Calculations on CH₄* → CH₃* + H* on Mo(321) with harmonic transition-state theory on optB88-vdW//rev-vdW-DF2 (remark: the same calculation in rev-vdW-DF2 missed its lab check on barriers) yield a log10 of the forward rate constant in s⁻¹ (200 °C) of 6.5, a log10 of the forward rate constant in s⁻¹ (300 °C) of 7.3, a log10 of the forward rate constant in s⁻¹ (400 °C) of 8.0, a log10 of the backward rate constant in s⁻¹ (300 °C, per site at unit coverages) of 0.0 and a log10 of the reaction probability per collision from the gas (300 °C) of -4.6.

Calculations on CH₃CH₂C(C)O* + O* → CH₃CHC(C)O* + OH* on Ru(101̄5) with harmonic transition-state theory on r2SCAN+rVV10//rev-vdW-DF2 (remark: the same calculation in rev-vdW-DF2 missed its lab check on barriers) yield a log10 of the forward rate constant in s⁻¹ (200 °C, per site at unit coverages) of -1.7, a log10 of the forward rate constant in s⁻¹ (300 °C, per site at unit coverages) of 0.9, a log10 of the forward rate constant in s⁻¹ (400 °C, per site at unit coverages) of 2.7 and a log10 of the backward rate constant in s⁻¹ (300 °C, per site at unit coverages) of 1.0.